GaSb–AlSb alloy (40% AlSb) doped with Be to 10^17.3 cm⁻³, grown at 400 °C, anion share 0.65 and a hydrogen partial pressure of 10^−3 bar, with a post-growth anneal at 350 °C was studied in HSE (33% exact exchange) defect energies in mass action (remark: an upper limit), where its log₁₀ of the charge carried by compensating defects in e per cm³ equals 12.